Compound	Space group	Method	RPA cohesive energy [eV atom⁻¹]	Formation energy from exact exchange plus RPA correlation (EXX+RPA) [eV atom⁻¹]
tetragonal Si2BP	I-42d	the RPA on formation and cohesion (on r2SCAN's orbitals)	4.68	-0.22